rev-vdW-DF2 predicts that I substituting for S (site 1 of 2) in TaS2H in R3m (1 in 14) has a substitution energy of 2.02 eV.

PBEsol gives W substituting for Ti (next to 8 Ga and 4 Ti) in Ti3Ga5 in Pmmm (1 in 12) a substitution energy of 1.26 eV.

r2SCAN gives a substitutional Ru impurity at the Fe site (RuFe) in FeSb₄ in C2, #5 (1 in 6) a substitution energy of -1.18 eV.

r2SCAN predicts that a substitutional Ca impurity at the Sr site (CaSr) in tetragonal SrCuO₂ (1 in 8) has a substitution energy of -0.16 eV.

r2SCAN predicts that a substitutional Sn impurity at the Si site (SnSi) (next to 3 Pt and 6 Zr) in ZrPtSi in P31m, #157 (1 in 9) has a substitution energy of 1.65 eV.

r2SCAN gives a substitutional Si impurity at the C site (SiC) (6-fold site) in Cr₃C₂ (trichromium dicarbide) in Cmcm, #63 (1 in 12) (remark: doubtful) a substitution energy of 3.89 eV.

HSE06 predicts that a substitutional Bi impurity at the Nb site (BiNb) in La₃NbO₇ in Cmcm, #63 (1 in 4) has a substitution energy of 7.34 eV.

vdW-DF2 predicts that Al substituting for Si (site 2 of 2) in Mg3Y2Si3N8 in Pm (1 in 6) (remark: doubtful: it includes the strain energy of another functional's geometry) has a substitution energy of 0.10 eV.

LDA gives a substitutional Sb impurity at the Ca site (SbCa) in brownmillerite-type C2A (1 in 8) (remark: doubtful: it includes the strain energy of another functional's geometry) a substitution energy of 7.13 eV.

GAM predicts that Ag substituting for Au in MgScPtAu in F-43m (1 in 16) (remark: doubtful: it includes the strain energy of another functional's geometry) has a substitution energy of 0.65 eV.

optB88-vdW predicts that a substitutional S impurity at the Sb site (SSb) in CaZnSbH in R3m, #160 (1 in 8) (remark: doubtful: it includes the strain energy of another functional's geometry) has a substitution energy of -0.58 eV.

r2SCAN predicts that a substitutional Bi impurity at the Pb site (BiPb) in PbTe₃ in P4/nmm, #129 (1 in 8) has a substitution energy of 0.28 eV.